Simulation summary

compound & space group & system & functional & remark & result & observed \\
\hline
Ca3Al3Si2NbO14 & P321 & Hg substituting for Al, 1 in 6 & PET-OMat-S (machine-learned potential) & - & substitution energy 8.26 eV & - \\
tetragonal BaIn4Ge2 & P42/mnm & - & PET-OMat-S (machine-learned potential) & - & volume 28.1 Å³/atom & - \\
MgGd3O & R-3m & - & mBEEF & - & density of states within about 0.4 eV of the Fermi level 0.785 states/eV per atom; largest spin moment on one atom 7.076 μB & - \\
monoclinic Nb4IrPd3Si4 & Pm & neutral Pd antisite on the Nb site (site 2 of 4), 24-atom simulation cell, with respect to the elemental phases & mBEEF & doubtful: it includes the strain energy of another functional's geometry & defect formation energy 0.88 eV & - \\
orthorhombic Ca2BN2F & Pnma & (001)-oriented surface, 5.0 Å thick film & PET-MAD-S 1.6 (machine-learned potential) & - & surface energy 1.33 J/m2 & - \\
spinel MnFe2O4 & Fd-3m & - & HSE03 & - & density of states within about 0.4 eV of the Fermi level 0.003 states/eV per atom; largest spin moment on one atom 4.330 μB & ordered moment = 4.6 μB (spinel, for Mn, 4.2 K, tetrahedral A-site average, about 81% Mn, rest Fe, neutron diffraction) \\
monoclinic BiSO3F & P21/m & (110)-oriented surface, 7.6 Å thick film & PBEsol & - & electron affinity 3.00 eV & - \\
trigonal Mg3RuZn8 & P3m1 & neutral Mg vacancy (next to 4 Mg and 12 Zn), simulation box of 36 atoms & r²SCAN & - & mean outward shift of the defect site's first shell of neighbours -0.029 Å; largest shift of a host atom 0.105 Å & - \\
trigonal Hg2Zn2S3Te & P3m1 & (11-20)-oriented surface, 8.1 Å thick film & HISS & - & computed band gap 2.11 eV & - \\
cubic Ir2AuTe4 & Fd-3m & neutral Ir vacancy, 56-atom simulation cell, with respect to the elemental phases & optB86b-vdW & doubtful: it includes the strain energy of another functional's geometry & defect formation energy 1.43 eV & - \\
ZrRuSb & F-43m & - & MGGAC & - & density of states within about 0.4 eV of the Fermi level 1.088 states/eV per atom & - \\
Al & P4132 & (001) surface, 10.4 Å film & EAM (force field) & - & surface energy 0.95 J/m2 & Al (fcc, Fm-3m): mean surface energy = 1.14 J/m² \\